Crystal & Symmetry & Theory & Heat of formation [eV per atom] \\
\hline
orthorhombic Sc2PbHfO6 & Pmn2_1 & PBE & -3.0 \\